Compound, System, Theory, Length of the Si–Si bond to the leaving group [Å]
intermediate in the aqueous oxidation of the Si-Si bond of Si(SiH3)(SnH3)(OH)-SiH3 (a cluster model of SiGeSn) by HO2⁻, "3 further explicit waters, etchant at 1 mol/L, multistep oxidation; at this point: with the bond whole", B3LYP-D4/C-PCM, 2.345